Computed values

| Formula | Symmetry | Case | Functional | Result |
|---|---|---|---|---|
| Hf36O | P3m1, No. 156 | non-spin-polarized | r2SCAN | mass density 13.15 g/cm^3; atomization energy per atom 6.40 eV atom⁻¹; density of states at the Fermi level 0.615 per eV per atom |
| BaZn(CO3)F2 | P63/m | - | HSE06 | net magnetic moment μ 0.00 μB per atom |